| crystal | symmetry | system | functional | remark | result |
|---|---|---|---|---|---|
| C8H8Br4 | P21/c | - | r2SCAN+D3(BJ) | - | hole effective mass mh* harmonically averaged over directions 1.490 m_e |
| ordered SrSe0.25Te0.75 | Cmmm, No. 65 | uniaxially strained by -2.4% along [100] | PBEsol+D3 | - | hole effective mass mh* harmonically averaged over directions 0.357 m_e |
| As2Se3 | C2/m | at 3 GPa | r2SCAN+D3(BJ) | - | hole effective mass mh* harmonically averaged over directions 0.251 m_e |
| AlGa4InO12Sc2 | C2, No. 5 | - | optB86b-vdW | doubtful | hole effective mass mh* harmonically averaged over directions 2.408 m_e |
| KAgHgS2 | C2/m | - | HLE16 | doubtful | hole effective mass mh* harmonically averaged over directions 0.744 m_e |
| C8H16N2O8S2 | P-1, No. 2 | - | r2SCAN+D3(BJ) | doubtful: the cell isn't fully relaxed | hole effective mass mh* harmonically averaged over directions 6.813 m_e |
| ordered Zr0.5Ti0.5O2 | Pmmm, No. 47 | uniaxially strained by +1.2% along [010] | r2SCAN | - | hole effective mass mh* harmonically averaged over directions 2.336 m_e; E(ε) − E(0) 1.878 meV atom⁻¹; uniaxial stress σ (positive in tension) 4.606 GPa |
| BrPdS | C2/m, No. 12 | - | rev-vdW-DF2 | doubtful | hole effective mass mh* harmonically averaged over directions 1.271 m_e |